LaErO3 (Pnma)
functional: r2SCAN
remark: 4f moments left out
net spin moment: 0.0 μB/atom